First-principles data

Task: estimate the RPBE result for diffusion of the pair of substitutional Ta and a vacancy on Al sites in bulk θ-CuAl2 (remark: not checked against measurements).
Answer: migration barrier 1.35 eV